YMoAs3 in P21/m; MACE-MPA-0 (machine-learned potential); highest zone-centre vibration of the computed cell 231.4 cm⁻¹
tetragonal CdPb6Te7 in I4/mmm, Ga replacing Pb (site 2 of 3), 1-in-12 replacement; DFT-HSE06; calculated gap between filled and empty levels 0.000 eV
rhombohedral C2CaCdO6 in R-3, Lu replacing Ca, 1-in-4 replacement; r²SCAN+rVV10; substitution energy 1.20 eV
hexagonal Cu2Hf3Zn3 in P-62m, Ag replacing Cu, 1-in-6 replacement; DFT-PBEsol; density of states within about 0.4 eV of the Fermi level 0.748 states/eV per atom
tetragonal AlNiS2 in I-42d, (1 1 0) surface plane, film thickness 7.3 Å; DFT-r2SCAN; electron affinity 4.88 eV
orthorhombic EuI2 in Pbca, (0 1 0) surface plane, film thickness 14.8 Å; HSEsol; largest spin moment on one atom 6.978 μB
MgZrCo in Cmcm, neutral Zr vacancy, 36-atom cell; HSE12s (remark: doubtful); net spin moment of the cell 12.43 μB
orthorhombic GaPd2Sr2 in Immm; MACE-MPA-0 (machine-learned potential) (remark: without LO-TO splitting); highest zone-center phonon frequency 165 cm⁻¹